Relaxed structures from a DFT study of the aqueous cleavage of the Hf-O bond of Hf(OH)3-OHf(OH)3 (a cluster model of HfO2) by HF2⁻; 4 further explicit waters

They can include metastable forms and fragments. Learned potentials proposed many of the starting structures.

An intermediate (2 F, 15 H, 2 Hf and 11 O atoms, charge -1, singlet), relaxed in B3LYP-D4 in a continuum of water:
30
pbc="F F F"
O 3.035 -1.218 -1.44
Hf 1.736 0.004 -0.41
O 3.16 1.379 0.031
O 1.725 -1.068 1.383
O 0.078 0.949 0.175
Hf -1.765 0.666 0.927
O -2.127 -0.368 -0.904
O -0.849 -1.257 1.783
O -3.491 -0.153 1.723
F -2.633 2.376 0.337
F -1.242 1.521 2.728
O 0.192 -1.543 -1.237
O 1.315 0.742 3.507
O 1.298 0.998 -2.429
O -1.277 1.029 -3.022
H 2.895 -1.916 -2.091
H 2.959 2.176 0.54
H 2.311 -1.825 1.519
H -2.951 -0.864 -1.007
H -1.094 -1.513 2.684
H -3.731 -1.077 1.865
H 0.157 -1.293 1.715
H -0.752 -1.191 -1.183
H 0.329 -1.854 -2.144
H 1.536 0.103 2.792
H 0.415 1.048 3.274
H 0.326 1.043 -2.688
H 1.777 0.651 -3.198
H -1.675 0.536 -2.248
H -1.657 1.92 -2.981

An intermediate (2 F, 15 H, 2 Hf and 11 O atoms, charge -1, singlet), relaxed in B3LYP-D4 in a continuum of water:
30
pbc="F F F"
O 1.383 -0.431 3.39
Hf 0.366 -0.581 1.708
O 1.769 -1.741 0.789
O 0.394 1.437 1.272
O -0.747 -0.733 -0.173
Hf -0.197 -0.33 -2.217
O -1.512 -1.632 -3.028
O 1.315 1.104 -1.24
O -1.505 1.26 -2.207
F 1.251 -1.758 -1.949
F 0.695 0.236 -3.932
O -1.342 -1.343 2.533
O -3.34 -0.134 1.012
O 3.604 0.04 -0.235
O -2.066 2.259 0.281
H 1.856 -0.325 4.219
H 1.576 -1.974 -0.141
H 0.871 2.035 1.865
H -1.344 -2.578 -3.138
H 0.976 1.406 -0.354
H -1.514 1.941 -2.894
H 2.213 0.735 -1.027
H -1.709 -0.64 -0.022
H -1.405 -1.406 3.497
H -2.745 -0.522 1.694
H -2.976 0.767 0.844
H 4.194 -0.451 -0.827
H 3.059 -0.652 0.22
H -1.916 1.957 -0.651
H -1.204 2.055 0.713

An intermediate (2 F, 15 H, 2 Hf and 11 O atoms, charge -1, singlet), relaxed in B3LYP-D4 in a continuum of water:
30
pbc="F F F"
O 1.554 0.926 1.058
Hf -0.089 -0.393 1.868
O 0.95 -1.925 0.542
O -0.73 1.203 2.909
O -0.954 0.177 -0.053
Hf -0.219 0.313 -2.1
O -0.064 -1.797 -1.833
O -0.249 2.407 -2.021
O -2.207 -2.906 -0.409
F -2.184 0.298 -2.616
F 0.256 0.147 -4.051
O 1.782 0.48 -1.492
O -1.726 -1.608 2.036
O 0.536 3.333 0.382
O 1.057 -1.183 3.332
H 1.754 0.685 0.092
H 0.627 -1.947 -0.424
H -0.572 2.128 2.677
H 0.352 -2.343 -2.516
H -1.053 2.869 -2.297
H -1.479 -2.549 -0.967
H -1.92 0.106 -0.035
H -1.811 -2.214 2.785
H 1.238 1.867 0.967
H 2.293 1.237 -1.812
H 1.173 4.046 0.229
H 0.245 3.038 -0.53
H 1.919 -1.935 0.522
H -2.066 -2.473 0.465
H 1.587 -1.989 3.292

An intermediate (2 F, 15 H, 2 Hf and 11 O atoms, charge -1, singlet), relaxed in B3LYP-D4 in a continuum of water:
30
pbc="F F F"
O 1.935 -0.27 0.732
Hf -0.085 -0.621 1.764
O 0.333 -2.572 1.056
O -0.229 1.488 1.867
O -0.913 -0.226 -0.239
Hf -0.325 -0.45 -2.284
O 0.45 -2.434 -1.48
O 1.5 0.432 -1.714
O 0.933 2.797 -0.29
F -2.02 -1.455 -2.746
F 0.53 -1.055 -4.004
O -1.153 1.286 -2.9
O -1.878 -1.109 2.554
O -2.483 2.001 0.5
O 0.912 -0.745 3.517
H 2.541 -1.027 0.761
H 0.424 -2.549 -0.453
H -0.016 1.908 2.712
H 1.327 -2.722 -1.776
H 1.853 -0.005 -0.247
H 1.163 2.033 -0.864
H -1.577 0.496 -0.162
H -2.647 -1.383 2.038
H 2.268 0.458 -2.301
H -0.757 2.148 -2.715
H -1.686 1.976 1.095
H -2.316 2.735 -0.11
H -0.272 -3.275 1.335
H 0.53 2.37 0.504
H 1.659 -0.23 3.847

An intermediate (2 F, 15 H, 2 Hf and 11 O atoms, charge -1, singlet), relaxed in B3LYP-D4 in a continuum of water:
30
pbc="F F F"
O 2.72 0.314 2.909
Hf 1.142 0.085 1.658
O 2.703 -1.13 0.407
O -0.138 1.223 2.764
O 0.918 1.103 0.003
Hf 0.515 0.691 -1.936
O 2.307 -0.33 -2.071
O 0.991 2.51 -2.685
O -1.645 1.216 -1.481
F -2.873 -1.018 -1.6
F -0.215 0.108 -3.741
O -0.04 -1.574 1.423
O -2.821 -1.162 1.056
O -0.352 -1.384 -1.332
O -2.318 1.585 1.124
H 3.653 0.195 2.684
H 2.638 -0.889 -0.573
H -0.307 1.131 3.712
H 2.451 -0.991 -2.764
H 1.392 3.203 -2.143
H -2.24 0.41 -1.605
H -1.346 -1.385 -1.472
H -2.901 -1.17 0.069
H 0.212 -2.462 1.715
H -1.873 -1.364 1.227
H -1.542 1.568 1.738
H -0.228 -1.574 -0.369
H 3.634 -1.033 0.657
H -1.807 1.475 -0.531
H -2.632 0.65 1.156

An intermediate (2 F, 15 H, 2 Hf and 11 O atoms, charge -1, singlet), relaxed in B3LYP-D4 in a continuum of water:
30
pbc="F F F"
O 2.054 1.634 2.096
Hf 0.833 0.198 1.322
O 2.706 -0.518 0.141
O -0.814 0.563 2.491
O 0.233 1.083 -0.339
Hf -0.041 0.548 -2.255
O 1.802 -0.378 -2.288
O 0.37 2.347 -3.102
O -2.244 1.163 -2.136
F -3.41 -0.715 -0.998
F -0.557 -0.234 -4.073
O 0.17 -1.718 0.865
O -0.971 -1.389 -1.467
O 1.892 -1.063 3.029
O -3.312 -0.323 1.652
H 2.745 1.539 2.764
H 2.459 -0.516 -0.844
H -0.923 1.421 2.925
H 2.108 -0.948 -3.007
H 0.62 3.116 -2.572
H -2.823 0.466 -1.658
H 1.445 -1.871 3.328
H -0.544 -1.62 -0.582
H 0.642 -2.542 1.043
H -1.946 -1.275 -1.27
H -2.408 -0.012 1.895
H 2.155 -0.589 3.835
H 3.47 0.073 0.227
H -2.404 2.013 -1.699
H -3.305 -0.453 0.674

An intermediate (2 F, 15 H, 2 Hf and 11 O atoms, charge -1, singlet), relaxed in B3LYP-D4 in a continuum of water:
30
pbc="F F F"
O -0.694 1.75 0.903
Hf 1.167 0.915 1.424
O 1.883 2.16 -0.4
O 0.33 -0.193 2.921
O 0.651 -0.539 -0.173
Hf -0.36 -0.515 -2.065
O 0.908 -1.832 -2.878
O 0.592 1.241 -2.477
O -1.966 0.461 -0.872
F -3.19 -1.489 0.266
F -1.614 -0.374 -3.627
O 1.78 2.478 2.566
O -1.544 -2.33 -1.38
O 3.01 0.013 1.405
O -2.209 -1.331 2.754
H -0.803 2.71 0.867
H 1.426 1.865 -1.252
H 0.86 -0.829 3.421
H 0.942 -2.797 -2.865
H 0.327 1.867 -3.166
H -2.552 -0.191 -0.387
H 1.213 -1.324 -0.084
H -1.037 -3.1 -1.078
H 2.304 3.231 2.263
H -2.245 -2.115 -0.663
H -1.316 -0.914 2.735
H 3.34 -0.605 0.739
H 2.836 2.119 -0.572
H -1.517 1.037 -0.144
H -2.52 -1.37 1.819

The products' complex (2 F, 15 H, 2 Hf and 11 O atoms, charge -1, singlet), relaxed in B3LYP-D4 in a continuum of water:
30
pbc="F F F"
O 1.038 -0.154 3.729
Hf -0.22 -0.444 2.167
O 1.317 -1.444 1.115
O -1.571 1.008 2.818
O -1.437 -0.918 0.32
Hf 0.987 -0.168 -2.873
O 1.347 -1.827 -1.384
O -0.929 -0.068 -2.017
O 1.682 1.042 -1.308
F 0.556 -1.789 -4.023
F 2.899 -0.236 -3.556
O -1.195 -2.037 2.95
O -1.678 3.079 1.174
O 0.502 1.237 -4.253
O 0.376 1.276 0.877
H 1.887 -0.604 3.835
H 1.337 -1.681 -0.356
H -2.264 0.762 3.446
H 1.015 -2.719 -1.562
H -1.235 -0.569 -0.631
H 2.628 1.174 -1.161
H -1.829 -1.798 0.229
H -1.569 0.607 -2.283
H -1.938 -2.497 2.537
H -1.811 2.357 1.852
H -2.391 2.958 0.529
H -0.371 1.624 -4.397
H 2.225 -1.375 1.439
H 0.904 1.182 0.003
H -0.262 2.021 0.784

The reactants' complex (2 F, 15 H, 2 Hf and 11 O atoms, charge -1, singlet), relaxed in B3LYP-D4 in a continuum of water:
30
pbc="F F F"
O 1.062 -0.594 2.589
Hf 0.151 1.279 1.627
O 1.403 2.427 2.702
O 1.907 0.818 0.233
O -0.897 -0.328 0.61
Hf -1.462 -1.052 -1.386
O -0.763 1.018 -1.938
O 0.777 -1.521 -1.569
O -1.648 -2.915 -0.624
F 1.724 0.795 -2.338
F 2.124 -1.763 0.637
O -3.374 -0.453 -1.194
O -0.533 2.571 0.203
O -1.588 -1.45 -3.369
O -1.314 1.413 3.004
H 1.506 -1.186 1.887
H 2.364 2.517 2.671
H 1.836 0.933 -0.762
H 0.206 1.011 -2.223
H 1.259 -1.706 -0.71
H -1.015 -2.039 -3.877
H -0.915 -3.496 -0.378
H 1.722 -0.433 3.281
H 2.177 -0.132 0.343
H -0.771 1.667 -1.174
H -0.072 3.394 -0.011
H -1.155 -1.015 1.245
H 1.26 -0.744 -1.964
H -3.773 -0.053 -0.41
H -2.198 1.035 2.896

A reactant or product on its own (2 F, 9 H and 4 O atoms, charge -1, singlet), relaxed in B3LYP-D4 in a continuum of water:
15
pbc="F F F"
F -0.179 1.944 1.414
O 0.613 -0.307 1.686
O -1.211 -1.699 0.26
O 0.319 -0.558 -1.713
O -0.635 1.997 -1.142
F 2.327 -0.577 0.065
H -1.108 -2.662 0.268
H 0.259 0.705 1.591
H 1.443 -0.427 0.96
H -0.112 -0.879 1.313
H -0.727 -1.39 -0.551
H -0.032 0.356 -1.587
H 1.133 -0.577 -1.151
H -1.594 2.061 -1.263
H -0.496 2.013 -0.151
